[transition-state theory on r2SCAN+rVV10] methylated amorphous SiO2 with 2.8 Si-CH3/nm² and 1.4 OH/nm² (model of SiOCH), bis(acetylacetonato)dicarbonylruthenium adsorbed on a full inhibitor layer of acetic acid (bound by AcOH + OH* → C2H3O2* + H2O; 0.7 per nm²), lateral cell area 1.45 nm², under 10 Pa of gas (remark: not checked against measurements; crowded by its periodic images; one patch of a glass that a learned potential made; the slab may have a lower form; with estimated vibrations): log10 of the fractional coverage of physisorbed or chemisorbed intact molecules in equilibrium with the gas at 250 °C, not counting reactions = -6.5
[transition-state theory on r2SCAN+rVV10] clean TiN(100), TiI4 adsorbed on a full inhibitor layer of aniline (bound by aniline → C6H6N* + ½ H2; 4.5 per nm²), lateral cell area 1.78 nm², under 10 Pa of gas (remark: not checked against measurements; with estimated vibrations): log10 of the fractional coverage of physisorbed or chemisorbed intact molecules in equilibrium with the gas at 400 °C, not counting reactions = -10.6
[transition-state theory on rev-vdW-DF2//r2SCAN+rVV10] bare Ru(0001), HfCl4 adsorbed on a full inhibitor layer of acetone (bound by acetone → C3H5O* + ½ H2; 4.4 per nm²), 1.57 nm² cell, gas at 10 Pa (remark: not checked against measurements; it binds more strongly between the inhibitors; rates may be too high at low temperature; the inhibitors move aside, over an unknown barrier; with estimated vibrations): log10 of the fractional coverage of physisorbed or chemisorbed intact molecules in equilibrium with the gas at 250 °C, not counting reactions = -8.8
[transition-state theory on rev-vdW-DF2//r2SCAN+rVV10] amorphous HfO2 film surface with an areal OH density of 6.7/nm², Hf(NO3)4 adsorbed on a full inhibitor layer of acetic acid (bound by AcOH + OH* → C2H3O2* + H2O; 6.7 per nm²), lateral cell area 1.19 nm², under 10 Pa of gas (remark: not checked against measurements; one patch of a glass that a learned potential made; with estimated vibrations): log10 of the fractional coverage of physisorbed or chemisorbed intact molecules in equilibrium with the gas at 250 °C, not counting reactions = -2.4
[transition-state theory on optB88-vdW//r2SCAN+rVV10] Si(110) at 1 ML H coverage (one H on every top-layer Si), HfCl4 adsorbed, lateral cell area 1.25 nm², under 10 Pa of gas (remark: not checked against measurements): log10 of the fractional coverage of physisorbed or chemisorbed intact molecules in equilibrium with the gas at 250 °C, not counting reactions = -8.3
[transition-state theory on optB88-vdW//r2SCAN+rVV10] a-Si3N4 slab terminated by NH2 (4.3 nm⁻²) and NH (4.3 nm⁻²), bis(ethylcyclopentadienyl)ruthenium adsorbed on a full inhibitor layer of octylphosphonic acid (bound by OctPO3H2 + NH2* → PC8H18O3* + NH3; 4.3 per nm²), less one molecule per cell,, lateral cell area 1.16 nm², under 10 Pa of gas (remark: not checked against measurements; one patch of a glass that a learned potential made; the reference layer relaxed to a lower form; the slab has a lower form; with estimated vibrations): log10 of the fractional coverage of physisorbed or chemisorbed intact molecules in equilibrium with the gas at 250 °C, not counting reactions = -7.0
[transition-state theory on rev-vdW-DF2//r2SCAN+rVV10] pristine Cu(111), tricarbonyl(trimethylenemethane)ruthenium adsorbed on a full inhibitor layer of hexafluoroacetylacetone (enol) (bound by Hhfac → C5HO2F6* + ½ H2; 2.7 per nm²), less one molecule per cell,, lateral cell area 1.48 nm², under 10 Pa of gas (remark: not checked against measurements; the inhibitors move aside, over an unknown barrier; with estimated vibrations): log10 of the fractional coverage of physisorbed or chemisorbed intact molecules in equilibrium with the gas at 250 °C, not counting reactions = -8.6
[transition-state theory on optB88-vdW//r2SCAN+rVV10] pristine W(110), tris(acetylacetonato)ruthenium adsorbed, lateral cell area 1.48 nm², under 10 Pa of gas (remark: not checked against measurements; crowded by its periodic images; the adsorbed molecule has a nearly broken bond): log10 of the fractional coverage of physisorbed or chemisorbed intact molecules in equilibrium with the gas at 250 °C, not counting reactions = 0.0
[transition-state theory on r2SCAN+rVV10] amorphous Al2O3 film surface with an areal OH density of 7.2/nm², WOCl4 adsorbed on a full inhibitor layer of aniline (bound by aniline + OH* → C6H6N* + H2O; 4.5 per nm²), lateral cell area 1.11 nm², under 10 Pa of gas (remark: not checked against measurements; one patch of a glass that a learned potential made; the slab has a lower form; with estimated vibrations): log10 of the fractional coverage of physisorbed or chemisorbed intact molecules in equilibrium with the gas at 400 °C, not counting reactions = -9.9
[transition-state theory on r2SCAN+rVV10] bare Mo(110), H2 adsorbed on a full inhibitor layer of butanoic acid (bound by nPrCOOH → C4H7O* + O* + ½ H2; 3.9 per nm²), 1.54 nm² cell, gas at 10 Pa (remark: this method missed its lab check on layers' densities and losses): log10 of the fractional coverage of physisorbed or chemisorbed intact molecules in equilibrium with the gas at 250 °C, not counting reactions = -10.6